compound & space group & theory & remark & result \\
\hline
La2Rh6BC & Fm-3m & DFT-PBEsol & - & density of states within about 0.2 eV of the Fermi level 0.524 states/eV per atom; shear modulus (Hill average) 66.55 GPa; Young's modulus (Hill average) 179.2 GPa; elastic constant C11 313.1 GPa; elastic constant C12 134.2 GPa; elastic constant C44 54.53 GPa \\
rhombohedral Ba₂AgAs & R3̄m & DFT-r2SCAN & - & hole mass (harmonic mean over directions) 1.574 m_e \\
cubic SrSnF₆ & Fm3̄m & DFT-PBEsol & without LO-TO splitting & highest zone-center phonon 601 cm⁻¹ \\
ScAl3O6 & P-6m2 & SevenNet-l3i5 (machine-learned potential) & - & elastic constant C44 77.79 GPa; Poisson's ratio (Hill average) 0.406; longitudinal speed of sound in a polycrystal 8.480 km/s; transverse speed of sound in a polycrystal 3.373 km/s; elastic Debye temperature 521.1 K \\